DFT results

ordered Hf0.5Zr0.5O2 (Pc), substitutional Y on the Hf site complexed with a missing O atom (Y_{Hf}–v_{O}), ordered alloy, lowest-energy configuration for each charge state; DD-r2SCAN (remark: not checked against measurements); min eig(Pij), elastic dipole tensor, q = -1, EF − E_VBM = 0 (positive for expansion) 4.5 eV; intermediate principal value of the force dipole tensor (elastic dipole, positive for dilation of the crystal) in the -1 charge state, EF at the valence band top 7.6 eV; highest principal component of the elastic dipole tensor, P_max (charge state -1, Fermi level at the valence band maximum, positive for expansion of the host) 11.0 eV
wurtzite GaN (P63mc), Li on Ga's site next to Sn on Ga's site, in its lowest form at each charge; DD-r2SCAN (remark: not checked against measurements); P_min (q = 0), lowest principal value of the elastic dipole tensor Pij (P > 0 for expansion) 8.6 eV; P2 (q = 0), elastic dipole tensor eigenvalue with P1 ≤ P2 ≤ P3 (positive for expansion) 10.0 eV; elastic dipole tensor, max. principal value (q = 0, > 0 for expansion) 12.3 eV
α-Al2O3, Pt in an interstitial position (Pt_{i}), at the energy minimum of the migration path; HSE06 (remark: a rival form or path lies close; the supercell may bias an open shell's anisotropy; not checked against measurements); min eig(Pij), elastic dipole tensor, q = +2, EF − E_VBM = 0 (positive for expansion) 21.9 eV; intermediate principal value of the force dipole tensor (elastic dipole, positive for dilation of the crystal) in the +2 charge state, EF at the valence band top 26.8 eV; highest principal component of the elastic dipole tensor, P_max (charge state +2, Fermi level at the valence band maximum, positive for expansion of the host) 58.4 eV
diamond cubic Si (Fd-3m), Bi on Si's site next to Te on Si's site, in its lowest form at each charge; DD-r2SCAN; min eig(Pij), elastic dipole tensor, q = +1, EF − E_VBM = 0 (positive for expansion) 14.8 eV; intermediate principal value of the force dipole tensor (elastic dipole, positive for dilation of the crystal) in the +1 charge state, EF at the valence band top 14.8 eV; highest principal component of the elastic dipole tensor, P_max (charge state +1, Fermi level at the valence band maximum, positive for expansion of the host) 20.2 eV
m-HfO2, substitutional Y on the Hf site complexed with Cu in an interstitial position (Y_{Hf}–Cu_{i}), minimum-energy configuration at every charge state; DD-r2SCAN (remark: not checked against measurements); P_min (q = 0), lowest principal value of the elastic dipole tensor Pij (P > 0 for expansion) 9.1 eV; P2 (q = 0), elastic dipole tensor eigenvalue with P1 ≤ P2 ≤ P3 (positive for expansion) 13.4 eV; elastic dipole tensor, max. principal value (q = 0, > 0 for expansion) 23.6 eV
monoclinic ZrO2 (P21/c), Al on Zr's site next to Ge on Zr's site, in its lowest form at each charge; DD-r2SCAN (remark: not checked against measurements); min eig(Pij), elastic dipole tensor, q = -3, EF − E_VBM = 0 (positive for expansion) -6.8 eV; intermediate principal value of the force dipole tensor (elastic dipole, positive for dilation of the crystal) in the -3 charge state, EF at the valence band top 8.1 eV; highest principal component of the elastic dipole tensor, P_max (charge state -3, Fermi level at the valence band maximum, positive for expansion of the host) 21.3 eV
4H-SiC, missing C atom complexed with a missing Si atom (v_{C}–v_{Si}), minimum-energy configuration at every charge state; HSE06 (remark: not checked against measurements); min eig(Pij), elastic dipole tensor, q = -1, EF − E_VBM = 0 (positive for expansion) -8.0 eV; intermediate principal value of the force dipole tensor (elastic dipole, positive for dilation of the crystal) in the -1 charge state, EF at the valence band top -0.3 eV; highest principal component of the elastic dipole tensor, P_max (charge state -1, Fermi level at the valence band maximum, positive for expansion of the host) 6.1 eV
zinc-blende GaAs (F-43m), vanadium (V, which isn't a vacancy) on Ga's site, in its lowest form at each charge; DD-r2SCAN; min eig(Pij), elastic dipole tensor, q = -1, EF − E_VBM = 0 (positive for expansion) 0.9 eV; intermediate principal value of the force dipole tensor (elastic dipole, positive for dilation of the crystal) in the -1 charge state, EF at the valence band top 0.9 eV; highest principal component of the elastic dipole tensor, P_max (charge state -1, Fermi level at the valence band maximum, positive for expansion of the host) 4.8 eV